First-principles data

Pd5V (Cmmm) by rev-vdW-DF2 → density of states within about 0.2 eV of the Fermi level 1.076 states/eV per atom, spin polarisation near the Fermi level 33.90 %, largest spin moment on one atom 0.787 μB
TiHf2Se3Te3 (P3m1), +1.5% uniaxial deformation along [11-20] by r2SCAN+D3(BJ) → density of states within about 0.2 eV of the Fermi level 0.210 states/eV per atom, energy relative to the unstrained cell 1.594 meV/atom, uniaxial stress, positive in tension 1.299 GPa
Pt2Ta (Immm), under an applied pressure of 6 GPa by r²SCAN → density of states within about 0.2 eV of the Fermi level 0.480 states/eV per atom, mean Fermi velocity 6.550 10⁵ m/s
Pd2CaPGe (I4mm) by r2SCAN-L → density of states within about 0.2 eV of the Fermi level 0.473 states/eV per atom
MgYNiCu (F-43m) by HLE17 → density of states within about 0.2 eV of the Fermi level 0.675 states/eV per atom, mean Fermi velocity 4.822 10⁵ m/s
Ti3MoRu4 (Pmmm) by r2SCAN+SOC → density of states within about 0.2 eV of the Fermi level 0.747 states/eV per atom
ordered Sn0.5Ge0.5 (F-43m), under biaxial strain of -2.25% in the (110) plane by PBEsol → density of states within about 0.2 eV of the Fermi level 0.048 states/eV per atom, energy relative to the unstrained cell 10.30 meV/atom, mean in-plane stress, positive in tension -2.513 GPa
ordered Sb2S2.5Te0.5 (C2/m) by PBEsol → density of states within about 0.2 eV of the Fermi level 0.058 states/eV per atom, shear modulus (Hill average) 9.95 GPa, Young's modulus (Hill average) 25.16 GPa, Poisson's ratio (Hill average) 0.264, longitudinal speed of sound in a polycrystal 2.821 km/s, transverse speed of sound in a polycrystal 1.597 km/s